DFT results

m-ZrO2, Al_Zr–V_O pair, in its lowest form at each charge by DFT-r2SCAN (remark: not checked against measurements) → minimum principal component of the elastic dipole tensor, charge state +1, Fermi level at the valence band maximum (positive for expansion) -12.7 eV, middle principal elastic dipole moment at charge +1, Fermi level at VBM (sign convention: positive expands the crystal) -5.6 eV, largest principal value of the elastic dipole tensor in charge state +1 with the Fermi level at the VBM (positive for lattice expansion) 1.0 eV
alpha-Al2O3 (R-3c), Co on Al's site, in its lowest form at each charge by DD-r2SCAN (remark: the supercell may bias an open shell's anisotropy; not checked against measurements) → minimum principal component of the elastic dipole tensor, charge state +1, Fermi level at the valence band maximum (positive for expansion) -2.9 eV, middle principal elastic dipole moment at charge +1, Fermi level at VBM (sign convention: positive expands the crystal) -2.9 eV, largest principal value of the elastic dipole tensor in charge state +1 with the Fermi level at the VBM (positive for lattice expansion) 4.8 eV
cubic Y2O3 (Ia-3), Si_i, in the lowest form on its migration path by DFT-HSE06 (remark: not checked against measurements) → minimum principal component of the elastic dipole tensor, charge state +4, Fermi level at the valence band maximum (positive for expansion) 18.6 eV, middle principal elastic dipole moment at charge +4, Fermi level at VBM (sign convention: positive expands the crystal) 19.9 eV, largest principal value of the elastic dipole tensor in charge state +4 with the Fermi level at the VBM (positive for lattice expansion) 22.9 eV
monoclinic HfO2, Te_O, in its lowest form at each charge by DD-r2SCAN (remark: the supercell may bias an open shell's anisotropy; not checked against measurements) → minimum principal component of the elastic dipole tensor, charge state -1, Fermi level at the valence band maximum (positive for expansion) 11.6 eV, middle principal elastic dipole moment at charge -1, Fermi level at VBM (sign convention: positive expands the crystal) 22.2 eV, largest principal value of the elastic dipole tensor in charge state -1 with the Fermi level at the VBM (positive for lattice expansion) 41.1 eV
diamond cubic Si, N_Si–Sn_Si pair, in its lowest form at each charge by DD-r2SCAN → minimum principal component of the elastic dipole tensor, charge state +1, Fermi level at the valence band maximum (positive for expansion) -9.0 eV, middle principal elastic dipole moment at charge +1, Fermi level at VBM (sign convention: positive expands the crystal) -9.0 eV, largest principal value of the elastic dipole tensor in charge state +1 with the Fermi level at the VBM (positive for lattice expansion) -6.6 eV
4H-SiC (P63mc), W_Si, in its lowest form at each charge by DD-r2SCAN (remark: not checked against measurements) → minimum principal component of the elastic dipole tensor, charge state +2, Fermi level at the valence band maximum (positive for expansion) -1.2 eV, middle principal elastic dipole moment at charge +2, Fermi level at VBM (sign convention: positive expands the crystal) 12.7 eV, largest principal value of the elastic dipole tensor in charge state +2 with the Fermi level at the VBM (positive for lattice expansion) 12.7 eV
quartz (SiO2) (P3221), P_Si–O_i pair, in its lowest form at each charge by DD-r2SCAN (remark: the supercell may bias an open shell's anisotropy; not checked against measurements) → lowest principal value of the force dipole tensor at defect charge q = 0 (positive when it dilates the crystal) 0.5 eV, median of the three elastic dipole tensor eigenvalues for the defect with charge 0 (positive when the crystal tends to expand) 0.6 eV, highest principal component of the elastic dipole tensor, P_max (charge state 0, positive for expansion of the host) 2.7 eV
wurtzite AlN (P63mc), C on Al's site, in its lowest form at each charge by DFT-HSE06 (remark: not checked against measurements) → minimum principal component of the elastic dipole tensor, charge state +1, Fermi level at the valence band maximum (positive for expansion) -20.7 eV, middle principal elastic dipole moment at charge +1, Fermi level at VBM (sign convention: positive expands the crystal) -20.7 eV, largest principal value of the elastic dipole tensor in charge state +1 with the Fermi level at the VBM (positive for lattice expansion) -10.3 eV
ordered Hf0.5Zr0.5O2 (Pc), Sc_Hf, an ordered alloy, in its lowest form at each charge by DD-r2SCAN (remark: not checked against measurements) → minimum principal component of the elastic dipole tensor, charge state -1, Fermi level at the valence band maximum (positive for expansion) -1.1 eV, middle principal elastic dipole moment at charge -1, Fermi level at VBM (sign convention: positive expands the crystal) 2.5 eV, largest principal value of the elastic dipole tensor in charge state -1 with the Fermi level at the VBM (positive for lattice expansion) 3.0 eV
hexagonal La2O3 (P-3m1), C on O's site next to a vacancy of O, in the lowest form on its migration path by DFT-HSE06 (remark: a rival form or path lies close; not checked against measurements) → lowest principal value of the force dipole tensor at defect charge q = 0 (positive when it dilates the crystal) 3.9 eV, median of the three elastic dipole tensor eigenvalues for the defect with charge 0 (positive when the crystal tends to expand) 7.6 eV, highest principal component of the elastic dipole tensor, P_max (charge state 0, positive for expansion of the host) 8.5 eV
alpha-GaN, Hg_Ga, in its lowest form at each charge by DFT-r2SCAN (remark: not checked against measurements) → minimum principal component of the elastic dipole tensor, charge state -1, Fermi level at the valence band maximum (positive for expansion) 11.0 eV, middle principal elastic dipole moment at charge -1, Fermi level at VBM (sign convention: positive expands the crystal) 11.0 eV, largest principal value of the elastic dipole tensor in charge state -1 with the Fermi level at the VBM (positive for lattice expansion) 14.8 eV
anatase TiO2, Al_Ti–N_O pair, in its lowest form at each charge by DFT-HSE06 (remark: not checked against measurements) → minimum principal component of the elastic dipole tensor, charge state +4, Fermi level at the valence band maximum (positive for expansion) 15.7 eV, middle principal elastic dipole moment at charge +4, Fermi level at VBM (sign convention: positive expands the crystal) 22.3 eV, largest principal value of the elastic dipole tensor in charge state +4 with the Fermi level at the VBM (positive for lattice expansion) 28.8 eV
beta-Si3N4, C_N–O_N pair, in its lowest form at each charge by DD-r2SCAN (remark: not checked against measurements) → lowest principal value of the force dipole tensor at defect charge q = 0 (positive when it dilates the crystal) -2.0 eV, median of the three elastic dipole tensor eigenvalues for the defect with charge 0 (positive when the crystal tends to expand) 5.8 eV, highest principal component of the elastic dipole tensor, P_max (charge state 0, positive for expansion of the host) 6.4 eV
wurtzite ZnO, Bi_Zn, in its lowest form at each charge by DFT-r2SCAN (remark: not checked against measurements) → minimum principal component of the elastic dipole tensor, charge state +3, Fermi level at the valence band maximum (positive for expansion) 17.8 eV, middle principal elastic dipole moment at charge +3, Fermi level at VBM (sign convention: positive expands the crystal) 24.6 eV, largest principal value of the elastic dipole tensor in charge state +3 with the Fermi level at the VBM (positive for lattice expansion) 24.6 eV
β-Ga2O3 (C2/m), Li on Ga's site next to a vacancy of O, in its lowest form at each charge by DD-r2SCAN (remark: the supercell may bias an open shell's anisotropy; not checked against measurements) → minimum principal component of the elastic dipole tensor, charge state +2, Fermi level at the valence band maximum (positive for expansion) 2.6 eV, middle principal elastic dipole moment at charge +2, Fermi level at VBM (sign convention: positive expands the crystal) 6.6 eV, largest principal value of the elastic dipole tensor in charge state +2 with the Fermi level at the VBM (positive for lattice expansion) 7.9 eV
zircon-type HfSiO4, P_Si–H_i pair, in its lowest form at each charge by DFT-HSE06 (remark: not checked against measurements) → lowest principal value of the force dipole tensor at defect charge q = 0 (positive when it dilates the crystal) -3.9 eV, median of the three elastic dipole tensor eigenvalues for the defect with charge 0 (positive when the crystal tends to expand) 0.7 eV, highest principal component of the elastic dipole tensor, P_max (charge state 0, positive for expansion of the host) 3.9 eV
zinc-blende Si0.5Ge0.5, Si_i, an ordered alloy, in its lowest form at each charge by DFT-r2SCAN (remark: not checked against measurements) → lowest principal value of the force dipole tensor at defect charge q = 0 (positive when it dilates the crystal) 3.3 eV, median of the three elastic dipole tensor eigenvalues for the defect with charge 0 (positive when the crystal tends to expand) 6.3 eV, highest principal component of the elastic dipole tensor, P_max (charge state 0, positive for expansion of the host) 14.4 eV